Computed values

According to HISS, the (001) surface of Ti2W2C3 (space group C2/m) (5.1 Å film) has an electronic DOS in a window of about ±0.2 eV centered on the Fermi energy of 0.350 states/eV per atom.

At the DFT-HSE06 level, the (110) Sr<sub>2</sub>Ir surface (space group Fm-3m) (12.6 Å film) shows an electronic DOS in a window of about ±0.2 eV centered on the Fermi energy of 0.765 states/eV per atom.

At the PBEsol+SOC level, the (010) Co<sub>4</sub>Ni surface (space group Immm) (3.5 Å film) shows an electronic DOS in a window of about ±0.2 eV centered on the Fermi energy of 1.343 states/eV per atom, a highest spin moment of any atom of 1.772 μB and a maximum absolute site-resolved orbital moment m<sub>orb</sub> of 0.108 μB.

At the DFT-r2SCAN level, the (11-20) Ag<sub>2</sub>Al<sub>7</sub> surface (space group P-31m) (7.6 Å film) shows an electronic DOS in a window of about ±0.2 eV centered on the Fermi energy of 0.365 states/eV per atom.